First-principles data

clean TiN(100) slab, surface Ti atom (bonded to H and 5 N; 0.1 Å below the adsorbate-free surface's top heavy atom; one of 3 alike) beside the adsorbed product of the step SiH3* → SiH2* + H* (earlier: SiH3(NiPr2) dissociates at its bond to NiPr2), coverage 0.86 × 10¹⁴ cm⁻² by RPBE ΔSCF on r2SCAN+rVV10 geometries (remark: its lab check passed, but had no case like this; its calibration, in a metal, may not carry over; the product may have lower forms) → Ti 2p3/2 BE (vs. E_F, one-point calibration to experiment) 454.80 eV